DFT results

DFT (PBEsol) gives Zn₄SeS₃ [Cm] a mean S–neighbor distance (4 nearest neighbors) of 2.332 angstrom. DFT (r2SCAN) predicts that In₆Se₃S₅ [Cm] has a mean S–neighbor distance (4 nearest neighbors) of 2.651 angstrom and a mean Se–neighbor distance (4 nearest neighbors) of 2.757 angstrom. DFT (r2SCAN) predicts that CdHg₄SeS₃Te [C222] has a mean S–neighbor distance (4 nearest neighbors) of 2.583 angstrom. DFT (r2SCAN) predicts that Bi4S3OTe2 [C222] has a mean S–neighbor distance (4 nearest neighbors) of 2.719 angstrom.